DFT results

Q: What does r²SCAN+rVV10 give for the band of the rock of CH3 bonded to Si (mixed with the antisymmetric Si-C stretch of CH3 bonded to Si; motion of the slab's own bonds; the 2nd highest in wavenumber of 3 such; 5 modes per cell) at the reacting site after the step O-H* + HfCl4 → O-HfCl3* + HCl on α-cristobalite SiO2(101) with 2.4 OSiMe3 and 2.4 OH per nm² (1.6 nm² cell) (remark: such values missed their lab check in r2SCAN+rVV10; one of several forms of this termination; the product may have lower forms; less sure, as it couples to atoms that were held)?
A: The harmonic wavenumber of the band's lowest mode is 757 cm-1, the harmonic wavenumber of the band's highest mode is 829 cm-1, the harmonic wavenumber (as seen by a field normal to the surface) is 826 cm-1 and the harmonic wavenumber (as seen by a field parallel to the surface) is 793 cm-1.

Q: What does r²SCAN+rVV10 give for the band of the antisymmetric C-H stretch of CH3 bonded to Ru (2 modes per cell) at the reacting site after the step Pt(MeCp)Me3 → Pt(MeCp)Me2* + Me* on Ru(0001), with a quarter layer of O in hcp hollows (2×2) (1.0 nm² cell) (remark: such values missed their lab check in r2SCAN+rVV10; the product may have lower forms)?
A: The harmonic wavenumber of the band's lowest mode is 3084 cm-1 and the harmonic wavenumber of the band's highest mode is 3088 cm-1.